First-principles data

Task: estimate the optB88-vdW//r²SCAN+rVV10 result for an inhibitor layer of (dimethylamino)trimethylsilane (bound by SiMe3(NMe2) → SiC3H9* + C2H6N*, opening a bond of the surface) on amorphous SiO2 with a surface F density of 4.1 nm⁻² (1.45 nm² cell) (remark: r2SCAN+rVV10 missed its lab check on layers' densities and losses; one more molecule would fit; one patch of a glass that a learned potential made; sensitive to the site; the slab has a lower form; this layer may not form).
Answer: saturated surface coverage, with filling stopped when sites run out or the energy gain per further molecule is more than 1.5 eV below that of the first 0.7 molecules per nm²

Q: What does optB88-vdW//r²SCAN+rVV10 give for an inhibitor layer of tris(dimethylamino)(methyl)silane (bound by SiMe(NMe2)3 + H* → SiC5H15N2* + C2H7N) on amorphous Al2O3 with 7.2 OH per nm² (1.11 nm² cell) (remark: r2SCAN+rVV10 missed its lab check on layers' densities and losses; one patch of a glass that a learned potential made; the full layer is bonded otherwise than a lone molecule; the slab has a lower form)?
A: The saturated surface coverage, with filling stopped when sites run out or the energy gain per further molecule is more than 0.7 eV below that of the first is 1.8 molecules per nm².